Calculated properties

Formula, Symmetry, Case, Method, Remark, Result
an extra O atom in amorphous TiB2, -, "in one cell, at the highest saddle of the easiest endless path, with nearby atoms B 1.75, Ti 2.00, Ti 2.02, Ti 2.02 Å away", r2SCAN, a learned potential made the glass, "magnitude of the imaginary mode of O in a rigid host, lowest of three modes 199 cm^-1; middle of the three O normal-mode frequencies in a rigid host 394 cm^-1; oxygen vibrational wavenumber in the fixed host (highest of three modes) 555 cm^-1"
wurtzite GaN, P63mc, "interstitial Ta, net spin 0 μB at charge +5 and 1 μB at charge +4", r2SCAN, the same atoms are lower as another defect; an unsure charge correction; such values missed their lab check, free-to-bound emission linewidth at 0 K (electron capture in charge state +5) 0.40 eV
tin (Sn), No. 141, "β-Sn-type lattice sheared on (110) toward [001], with every other stress component relaxed", RPBE, "not checked against measurements; so low a stress is rough, and there may be a later peak; in r2SCAN an instability sets in before the peak", engineering shear strain γ at the ideal shear strength 10.5 %
InAl7N8 (indium aluminum nitride), No. 8, "Mn substituting for In, chemically ordered alloy", r2SCAN with HSE06 band edges, this method missed its lab check, max. stable charge state q 2 e; lowest charge state that is stable -1 e
"amorphous multicomponent oxide with In, Ga and Zn cations in a mole ratio of 2:1:2", -, "In atom (bonded to 6 O; to 5 O without the defect; 2.70 Å from the defect) at interstitial H (charge -1; as a hydroxyl; nearest metals Zn at 2.6 Å, Zn at 2.7 Å, In at 2.7 Å, Ga at 3.0 Å and Zn at 3.2 Å)", LAK on r2SCAN geometries, "such values missed their lab check, which had only other elements; a learned potential made the glass; it may ionize in a larger cell; metals trap two of the electrons, and in HSE06 such forms are almost never as stable as charge +1; includes a lasting rearrangement of the glass", ¹¹⁵In C_Q -235 MHz
unsupported 5-cation-layer HfO2 (111) slab cleaved from the centrosymmetric orthorhombic Pbcn phase, -, "indexed with a = 4.9 Å, b = 5.7 Å, c = 5.2 Å, coverage of 1 HF per 48 Å² on each surface", r2SCAN+rVV10, not checked against measurements; it may have no barrier to the lower form; sensitive to the arrangement of H; only metastable, magnitude of the vacuum-level step across the film 0.00 eV
"clean, distorted cubic TaN(100) surface", -, "Cl atom (bonded to Al, and to Ta of the surface) of intact adsorbed AlMe2Cl, adsorbate coverage of 0.65 per nm²", r2SCAN+rVV10, "the thin slab distorts; the surface is metastable, as it has a lower form", chlorine–aluminum bond length 2.27 Å; bond length between adsorbate Cl and surface Ta 2.61 Å; perpendicular height above the outermost heavy atom of the adsorbate-free substrate 2.0 Å
"SiO2(101) (α-cristobalite, single SiOH: 4.9 nm⁻²)", -, "O atom (in C8H21HfO4; bonded to C and Hf; one of 3 alike) of reacted Hf(OEt)4 (turned into C8H21HfO4 (with H from the slab, on O)), adsorbate coverage of 0.61 per nm²", HSE06 ΔSCF on r2SCAN+rVV10 geometries, not checked against measurements; other products may be lower, "core-level O 1s binding-energy shift (relative to O bonded to C and Hf in gaseous Hf(OEt)4, a mean over 4 such atoms) -0.47 eV"
bare GaAs(111)A-(2×2), -, "reaction GaCl3(g) → GaCl2* + Cl* (dissociative adsorption; GaCl2 goes to the As atom and Cl to the Ga atom) at two bonded surface atoms (bare Ga and bare As), 1.66 nm² surface cell", ωB97M-V//r2SCAN+rVV10, not checked against measurements, "E_ads of the unreacted molecule (negative = bound) -1.82 eV; reaction energy at the most stable site found, from separated reactants to product 0.21 eV"
amorphous SnO2, -, "one H2O molecule, at one cell's lowest site, centred 2.27 Å from the nearest atom of the undisturbed glass, closest contact H to O 1.40 Å", PBE0-D3(BJ) on r2SCAN+rVV10 geometries, "not checked against measurements; a learned potential made the glass; for the intact gas, which may also react with the glass", "E_sol (vs. free gas, < 0 if bound) -0.60 eV"
a-Ga-Zn-O (cation ratio Ga:Zn = 2:1), -, "Ga atom (with a share of the trapped electrons; neighbours O at 1.89, 1.90 and 1.99 Å; nearest metal Zn at 2.43 Å; 3.12 Å from the defect) at interstitial H (charge -1; as a hydroxyl; nearest metals Ga at 2.4 Å, Zn at 2.7 Å, Ga at 2.8 Å, Ga at 3.0 Å and Ga at 3.0 Å)", HSE06 on r2SCAN geometries, such values missed their lab check; a learned potential made the glass; metals trap two of the electrons, ⁷¹Ga quadrupole coupling constant (C_Q) -23.5 MHz; quadrupolar asymmetry parameter ηQ 0.59
the reactant complex of the gas-phase reaction MoCp2 + SiF(OH)(OSiH3)2 → MoH(OSiF(OSiH3)2)Cp2, -, triplet; second reactant: a molecular model of a silanol beside a fluoride; surface modeled: silica, PW6B95-D3(BJ)//ωB97X-D3(BJ), not checked against measurements, ΔH_298 with respect to the isolated reactants -42.0 kJ/mol
CuCl(110), -, "ligand transfer Cl* + SiI(CH3)3 → I* + SiCl(CH3)3, which hands I to a top Cu atom (originally bonded to 3 Cl), 1.60 nm² cell", HSE06-D3(BJ)//r2SCAN+rVV10, "not checked against measurements; the whole slab distorted, so it may not be the real surface", "adsorption energy E_ads prior to reaction, with negative values for exothermic adsorption -0.96 eV; energy of the separated products relative to the separated reactants -0.64 eV; reaction energy to the adsorbed products, referenced to the separated reactants, excluding desorption -0.68 eV; product desorption energy 0.03 eV; reaction energy from the separated reactants to the separated products, in the surface's lowest form found -0.76 eV"
reaction Si2H6* → 2 SiH3* on Ni/Si-terminated NiSi(111) precovered with 0.6 iPr-dad per nm², -, "1.54 nm² cell, iPr-dad: 1,4-diisopropyl-1,4-diazabutadiene", r2SCAN+rVV10//rev-vdW-DF2, the same calculation in rev-vdW-DF2 missed its lab check on clean surfaces' barriers; an adsorbed state may be short-lived, activation energy from the adsorbed reactant 0.48 eV
an O vacancy near the interface of SiO2 on Si0.75Ge0.25(110) strained to Si, -, "2.4 Å into the amorphous SiO2 from interface 1, at a site bonded to 2 Si", r2SCAN, one site in one model; one charge is only metastable; not converged with the cell's size; the same calculation in HSE06 missed its lab check, "trap energy ET − EV for the +2/+1 transition, with respect to the Si0.75Ge0.25 valence band -0.16 eV; trap energy ET − EV for the +2/0 transition, with respect to the Si0.75Ge0.25 valence band -1.49 eV"
"amorphous multicomponent oxide with In, Ga and Zn cations in a mole ratio of 5:1:3", -, "In atom (bonded to 6 O; 3.92 Å from the defect) at interstitial H (charge +1; as a hydroxyl; nearest metals In at 2.5 Å, Ga at 2.5 Å, Zn at 2.9 Å, In at 2.9 Å and In at 3.1 Å)", HSE06 on r2SCAN geometries, "such values missed their lab check, which had only other elements; a learned potential made the glass; includes a lasting rearrangement of the glass", ¹¹⁵In C_Q -373 MHz
Si-site Au complexed with H in the vicinity of the Si(001)–Si4O5N2 interface, -, "d_int = 3.4 Å (in Si, from interface #1)", r2SCAN, one site in one model; one charge is only metastable; not checked against measurements, (+1/0) charge transition level above the Si VBM -0.09 eV; (-1/-2) charge transition level above the Si VBM 0.99 eV
amorphous In-Ga oxide (In:Ga = 3:1), -, "mean spectrum of 8 random O atoms, defect-free, quenched sample 5, 1 eV broadening, energy scale calibrated to ZnO's measured peak", LAK with a full core hole on r2SCAN geometries, such values missed their lab check; a learned potential made the glass, oxygen K-edge XAS onset (0.25 Mb cross-section threshold) 531.75 eV; centroid energy of the O K-edge absorption spectrum between 528 and 548 eV 538.33 eV; O K-edge XAS peak position (1st of 2 peaks) 533.8 eV; hν at the 2nd of 2 O K-edge absorption maxima 536.7 eV
hexagonal lanthanum oxide, -, "Cr substituting for La, charge -1, spin 2, about C1 symmetry, nucleus: Cr with 4 O at 2.00 to 2.11 Å, part of the defect and with the most spin", HSE06, "transition-metal guests' couplings missed their lab check; the orbital term is left out, and may be large", smallest-magnitude principal value of the ⁵³Cr hyperfine tensor 5.97 MHz; intermediate-magnitude principal HFCC Aii(⁵³Cr) 5.98 MHz; largest-magnitude principal value of the ⁵³Cr hyperfine tensor -6.35 MHz; core spin-polarisation contribution to the ⁵³Cr Fermi contact term 50.6 MHz
rutile TiO2, P42/mnm, "Au on Ti's site, net spin 0 μB at charge -1 and 1 μB at charge -2", HSE06 + one-dimensional multiphonon theory, "depends on the cell's size; a lower state was found; from an extrapolated curve; such values missed their lab check badly, and real capture can be far faster", "direct nonradiative multiphonon electron capture cross section at room temperature, initial charge state -1 1.3e-14 cm²; direct nonradiative multiphonon electron capture cross section at T = 150 K, initial charge state -1 1.8e-14 cm²; direct nonradiative multiphonon electron capture cross section at T = 450 K, initial charge state -1 1e-14 cm²; direct multiphonon rate coefficient for electron capture at room temperature into the defect with initial charge q = -1 1.6e-07 cm³/s; thermal activation energy of σn near 300 K, electron capture at q = -1 -0.01 eV"
pristine surface of amorphous Al2O3, -, "surface Al atom (bonded to 3 O, and to C of the adsorbate; 0.1 Å below the adsorbate-free surface's top heavy atom) beside intact adsorbed GaMe3, adsorbate coverage of 0.90 per nm²", PBEsol ΔSCF on r2SCAN+rVV10 geometries, "its lab check passed, but had no case like this; one small patch, and a learned potential made the glass; partly dissociated, with a bond stretched by over 18%; its calibration, in a metal, may not carry over; at best metastable, as a reacted form is lower", BE(Al 2p3/2) relative to E_vac of the surface prior to adsorption (single-line experimental calibration) 79.11 eV
a Si vacancy near the interface of HfO2 on Si(001), -, "4.6 Å into the Si from interface 2, the lower (001) face of Si against HfO2, at a site bonded to 4 Si", HSE06, one site in one model; one charge is only metastable; this method missed its lab check, "(+2/+1) charge transition level above the Si VBM -0.14 eV; EC − Et (+2/+1, Si) 1.26 eV; (+2/+1) charge transition level above the VBM of amorphous HfO2 2.68 eV; thermodynamic transition level (+2/+1), energy below the conduction band minimum of amorphous HfO2 2.88 eV; (+2/0) charge transition level above the Si VBM -0.14 eV; EC − Et (+2/0, Si) 1.26 eV"
"electron-induced breakup of a free Ti(GeH3)Cl3 molecule into structurally rearranged Ti(GeH3)Cl2⁺, a neutral chlorine atom and 2 outgoing electrons", -, -, CCSD(T)//ωB97X-D3(BJ), not checked against measurements; some of this molecule's thresholds have a large triples correction; a ground state's spin is unsure, reaction threshold energy from thermochemistry at 0 K 12.05 eV
ferroelectric Pca2_1 Hf0.5Zr0.5O2(001) film sandwiched between Ti-terminated TiN(111) electrodes under short-circuit conditions, -, "8 cation planes thick, ordered alloy, rock-salt TiN strained to fit the film, abrupt single-domain model, polarization counted from cubic fluorite, polarized from bottom to top, with one added O atom in the bottom electrode, one per 79 Å², neutral cell, planes counted from the interface that the polarization points away from", r2SCAN+rVV10, not checked against measurements; an electrode reconstructed; the defect may be spread over several sites; the film became distorted at an interface, PDOS of cation plane 7 at the Fermi level 0.059 per eV per cation; PDOS of cation plane 8 at the Fermi level 0.34 per eV per cation